Calculated properties

Calculations on t-ZrO2:Sr (P42/nmc) with 6.25% Sr on the cation sublattice and 3.12% charge-compensating V_O on the O sublattice (epitaxially strained to the (111) plane of the polar phase at -2% biaxial strain, in its own lowest-energy orientation, single Zr30Sr2O62 SQS) with LDA (remark: not checked against measurements) yield a shortest cell edge in the pseudocubic setting of 5.060 Å, an intermediate pseudocubic lattice parameter of 5.066 Å and a longest pseudocubic lattice parameter of 5.083 Å.